Computed values

r²SCAN's bands fitted to HSE06's (with spin-orbit coupling) gives Se3S (space group No. 152) (temperature: 600, bands: hse06, carriers: holes, doping: 19) a band gap of the bands used, in HSE06 with spin-orbit coupling of 1.89 eV.

r²SCAN's bands fitted to HSE06's (with spin-orbit coupling) gives GaAs a band gap of the bands used, in HSE06 with spin-orbit coupling of 1.26 eV.

r²SCAN's bands fitted to HSE06's (with spin-orbit coupling) predicts that Bi6UO12 (space group No. 148) (temperature: 900, bands: hse06, carriers: electrons, doping: 19) has a band gap of the bands used, in HSE06 with spin-orbit coupling of 3.01 eV.

r²SCAN's bands fitted to HSE06's (with spin-orbit coupling) predicts that Tl2PbS2 (space group No. 166) (temperature: 900, bands: hse06, carriers: holes, doping: 19) has a band gap of the bands used, in HSE06 with spin-orbit coupling of 0.26 eV.

r²SCAN's bands fitted to HSE06's (with spin-orbit coupling) gives Cu2WTe4 (space group I-42m) (temperature: 600, bands: hse06, carriers: holes, doping: 19) a band gap of the bands used, in HSE06 with spin-orbit coupling of 1.05 eV.

r²SCAN's bands fitted to HSE06's (with spin-orbit coupling) gives Au3NbTe4 (space group No. 42) a band gap of the bands used, in HSE06 with spin-orbit coupling of 0.77 eV.

r²SCAN's bands fitted to HSE06's (with spin-orbit coupling) predicts that NaAlSb4 (space group No. 62) (temperature: 600, bands: hse06, carriers: electrons, doping: 19) has a band gap of the bands used, in HSE06 with spin-orbit coupling of 0.52 eV.

r²SCAN's bands fitted to HSE06's (with spin-orbit coupling) gives CsPbSb (space group P63mc) (temperature: 600, bands: hse06, carriers: holes, doping: 19) a band gap of the bands used, in HSE06 with spin-orbit coupling of 0.31 eV.